DFT results

Calculations on a Ga atom (bonded to 4 O; 3.32 Å from the defect) at an O vacancy holding two H (charge 0; as two H on metals; the missing O was bonded to 2 In and 2 Zn; nearest metals Zn at 2.1 Å, In at 2.2 Å, Zn at 2.6 Å, In at 3.2 Å and Ga at 3.4 Å) in low-density non-crystalline InGaZnO4 (mass density 5.24 g/cm³) with r2SCAN meta-GGA (remark: such values missed their lab check; a learned potential made the glass; includes a lasting rearrangement of the glass) yield a quadrupole coupling C_Q of ⁷¹Ga of 33.4 MHz and a field-gradient asymmetry η of 0.26.